Calculated properties

With r²SCAN+rVV10 with HSE06 band edges, we obtain for a film of Fm$\bar{3}$m Rb$_2$S(111) on P6$_3$mc ZnO(10$\bar{1}$0) a ΔE$_v$ (film relative to the substrate) of 2.28 eV and a ΔE$_c$ (film relative to the substrate) of 2.72 eV.
Calculations on a film of I4/mmm Sr$_4$As$_2$O(001) on P2/c MgWO$_4$(010) with r²SCAN+rVV10 with HSE06 band edges yield a ΔE$_v$ (film relative to the substrate) of 3.71 eV and a ΔE$_c$ (film relative to the substrate) of 0.645 eV.
With r²SCAN+rVV10 with HSE06 band edges, we obtain for P4/nmm LaOF(001) on P-43m Cu3NbSe4(100) a ΔE$_v$ (film relative to the substrate) of -1.47 eV and a ΔE$_c$ (film relative to the substrate) of 2.78 eV.
Calculations on a film of R$\bar{3}$m RbHoSe$_2$(10$\bar{1}$1) on Fd$\bar{3}$m Si(100) with r²SCAN+rVV10 with HSE06 band edges (remark: 4f levels left out) yield a ΔE$_v$ (film relative to the substrate) of -1.12 eV and a ΔE$_c$ (film relative to the substrate) of 0.332 eV.
With r²SCAN+rVV10 with HSE06 band edges, we obtain for C2/m BiSe2(10-1) on I4/mcm KN3(001) a ΔE$_v$ (film relative to the substrate) of 1.70 eV and a ΔE$_c$ (film relative to the substrate) of -2.87 eV.
With r²SCAN+rVV10 with HSE06 band edges, we obtain for a film of Fd$\bar{3}$m La$_2$Zr$_2$O$_7$(110) on F$\bar{4}$3m ZnTe(110) a ΔE$_v$ (film relative to the substrate) of -2.31 eV and a ΔE$_c$ (film relative to the substrate) of 1.20 eV.
With r²SCAN+rVV10 with HSE06 band edges, we obtain for Pnma SnS(100) on Pnnm InS(010), fit 2 a ΔE$_v$ (film relative to the substrate) of 1.62 eV and a ΔE$_c$ (film relative to the substrate) of 0.958 eV.
With r²SCAN+rVV10 with HSE06 band edges, we obtain for a film of Fm$\bar{3}$m PbS(111) on R$\bar{3}$m Sb$_2$Te$_3$(0001) a ΔE$_v$ (film relative to the substrate) of 0.479 eV and a ΔE$_c$ (film relative to the substrate) of 0.711 eV.
With r²SCAN+rVV10 with HSE06 band edges, we obtain for Pna21 BeSiN2(010) on P2/c InNbO4(010) a ΔE$_v$ (film relative to the substrate) of 0.657 eV and a ΔE$_c$ (film relative to the substrate) of 2.29 eV.
With r²SCAN+rVV10 with HSE06 band edges, we obtain for a film of I4/mmm Bi$_2$O$_2$Se(101) on F$\bar{4}$3m GaSb(100), fit 2 a ΔE$_v$ (film relative to the substrate) of -1.26 eV and a ΔE$_c$ (film relative to the substrate) of -0.924 eV.
Calculations on a film of Immm Na$_2$PtO$_2$(011) on I4/mmm Ba$_4$Sb$_2$O(001) with r²SCAN+rVV10 with HSE06 band edges yield a ΔE$_v$ (film relative to the substrate) of -1.78 eV and a ΔE$_c$ (film relative to the substrate) of 0.456 eV.
Calculations on Fd-3m C(111) on Pnma SrH2(001), fit 3 with r²SCAN+rVV10 with HSE06 band edges yield a ΔE$_v$ (film relative to the substrate) of 2.01 eV and a ΔE$_c$ (film relative to the substrate) of 3.10 eV.
Calculations on a film of R$\bar{3}$c NdAlO$_3$(10$\bar{1}$4) on Fd$\bar{3}$m Si(110) with r²SCAN+rVV10 with HSE06 band edges (remark: 4f levels left out) yield a ΔE$_v$ (film relative to the substrate) of -3.97 eV and a ΔE$_c$ (film relative to the substrate) of 0.592 eV.
Calculations on a film of P4$_3$2$_1$2 ZnP$_2$(001) on Ima2 Ca$_2$Al$_2$O$_5$(010) with r²SCAN+rVV10 with HSE06 band edges yield a ΔE$_v$ (film relative to the substrate) of 1.88 eV and a ΔE$_c$ (film relative to the substrate) of -1.28 eV.
With r²SCAN+rVV10 with HSE06 band edges, we obtain for a film of Fm$\bar{3}$m ZrO$_2$(111) on R$\bar{3}$ SbI$_3$(0001) a ΔE$_v$ (film relative to the substrate) of -1.19 eV and a ΔE$_c$ (film relative to the substrate) of 1.62 eV.
Calculations on a film of Pnma CsPbBr$_3$(010) on F$\bar{4}$3m InP(110), fit 2 with r²SCAN+rVV10 with HSE06 band edges yield a ΔE$_v$ (film relative to the substrate) of -0.244 eV and a ΔE$_c$ (film relative to the substrate) of 0.0411 eV.
Calculations on Ia-3d Y3Al5O12(110) on P-4m2 InGaAs2(112) [zincblende (110)] with r²SCAN+rVV10 with HSE06 band edges yield a ΔE$_v$ (film relative to the substrate) of -3.33 eV and a ΔE$_c$ (film relative to the substrate) of 2.36 eV.
Calculations on Fm-3m NiO(100) on Pm-3m RbGeI3(100) with r²SCAN+rVV10 with HSE06 band edges yield a ΔE$_v$ (film relative to the substrate) of -2.69 eV and a ΔE$_c$ (film relative to the substrate) of 1.58 eV.
Calculations on a film of Fddd RuGa$_2$(010) on P6$_3$mc CdSe(10$\bar{1}$0) with r²SCAN+rVV10 with HSE06 band edges yield a ΔE$_v$ (film relative to the substrate) of 1.47 eV and a ΔE$_c$ (film relative to the substrate) of 0.603 eV.
With r²SCAN+rVV10 with HSE06 band edges, we obtain for a film of Fd$\bar{3}$m CoAl$_2$O$_4$(110) on P31c Ge$_3$N$_4$(10$\bar{1}$0) a ΔE$_v$ (film relative to the substrate) of -0.897 eV and a ΔE$_c$ (film relative to the substrate) of 0.368 eV.
Calculations on a film of Pn$\bar{3}$m SiC$_2$N$_4$(100) on R3m Ga$_3$PO$_7$(11$\bar{2}$0) with r²SCAN+rVV10 with HSE06 band edges yield a ΔE$_v$ (film relative to the substrate) of 0.306 eV and a ΔE$_c$ (film relative to the substrate) of 0.402 eV.
With r²SCAN+rVV10 with HSE06 band edges, we obtain for P63/mmc MgMoN2(10-12) on Pm-3m BaSnO3(100) a ΔE$_v$ (film relative to the substrate) of 3.02 eV and a ΔE$_c$ (film relative to the substrate) of 1.71 eV.
Calculations on Cmc21 ZrGeTe4(010) on Fd-3m Si(110) with r²SCAN+rVV10 with HSE06 band edges yield a ΔE$_v$ (film relative to the substrate) of 0.106 eV and a ΔE$_c$ (film relative to the substrate) of -0.371 eV.
With r²SCAN+rVV10 with HSE06 band edges, we obtain for a film of P$\bar{4}$m2 AlInP$_2$(112) [zincblende (110)] on R$\bar{3}$m CdCN$_2$(11$\bar{2}$0) a ΔE$_v$ (film relative to the substrate) of 0.773 eV and a ΔE$_c$ (film relative to the substrate) of -0.638 eV.
Calculations on a film of Fm$\bar{3}$m CaTe(100) on Fm$\bar{3}$m SnTe(100) with r²SCAN+rVV10 with HSE06 band edges yield a ΔE$_v$ (film relative to the substrate) of -1.10 eV and a ΔE$_c$ (film relative to the substrate) of 0.669 eV.
Calculations on I41/a CaZnF4(001) on P-3m1 BaMg2As2(0001) with r²SCAN+rVV10 with HSE06 band edges yield a ΔE$_v$ (film relative to the substrate) of -5.10 eV and a ΔE$_c$ (film relative to the substrate) of 1.15 eV.
With r²SCAN+rVV10 with HSE06 band edges, we obtain for a film of Pnma BaCu$_2$S$_2$(100) on Pm$\bar{3}$m BaSnO$_3$(100) a ΔE$_v$ (film relative to the substrate) of 3.02 eV and a ΔE$_c$ (film relative to the substrate) of 2.47 eV.
With r²SCAN+rVV10 with HSE06 band edges, we obtain for a film of I4$_1$/a BaMoO$_4$(001) on Fd$\bar{3}$m Si(110), fit 2 a ΔE$_v$ (film relative to the substrate) of -4.49 eV and a ΔE$_c$ (film relative to the substrate) of -0.0759 eV.
With r²SCAN+rVV10 with HSE06 band edges, we obtain for Fm-3m Mg2Sn(110) on F-43m GaAs(110) a ΔE$_v$ (film relative to the substrate) of 0.382 eV and a ΔE$_c$ (film relative to the substrate) of -0.883 eV.
With r²SCAN+rVV10 with HSE06 band edges, we obtain for Cmce P(010) on Fm-3m PbS(100) a ΔE$_v$ (film relative to the substrate) of -0.0506 eV and a ΔE$_c$ (film relative to the substrate) of -0.101 eV.
Calculations on R-3c Ga2O3(01-12) on Fm-3m ZrO2(110) with r²SCAN+rVV10 with HSE06 band edges yield a ΔE$_v$ (film relative to the substrate) of -0.656 eV and a ΔE$_c$ (film relative to the substrate) of -1.02 eV. Experimentally, the interface of ZrO2 with Ga2O3 has a valence band offset of 0.3 eV (ZrO2's edge is the higher, single crystal, ZrO2 by ALD, XPS Kraut method) and a conduction band offset of 1.2 eV (ZrO2's edge is the higher, single crystal, ZrO2 by ALD, XPS Kraut method).
With r²SCAN+rVV10 with HSE06 band edges, we obtain for a film of I4/mmm Sr$_4$As$_2$O(001) on P$\bar{3}$m1 La$_2$O$_3$(0001) a ΔE$_v$ (film relative to the substrate) of 3.02 eV and a ΔE$_c$ (film relative to the substrate) of -0.506 eV.